Within r²SCAN, YMn2Si2 in I4/mmm is found to have a μ₀M (noncollinearity allowed) of 0.00 T and an EFM − E_min (minimum over collinear and non-collinear orders) of 146 meV per magnetic atom.